Simulation summary

Compound  Symmetry  System  Functional  Result
1T-PtSe2  -  freestanding sheet, 1 layer  LDA  ionization potential 6.06 eV
(111) fcc Co surface  -  12.2 Å film  PBE  electronic density of states near the Fermi level (within about 0.2 eV) 0.961 states/eV per atom; degree of spin polarisation around E_F -68.18 %; largest atomic spin magnetic moment 1.793 μB
LuYSe2F2  R-3m  -  PET-MAD-S 1.6 (machine-learned potential)  elastic constant C44 20.29 GPa; ν (Hill average) 0.295; polycrystalline P-wave velocity 4.388 km s⁻¹; aggregate shear-wave velocity V_S 2.366 km s⁻¹; Debye temperature derived from elastic moduli 287.4 K
AlGaInN3  P3m1  -  PBEsol  lattice parameter along the a axis 3.266 Å; lattice parameter c 16.05 Å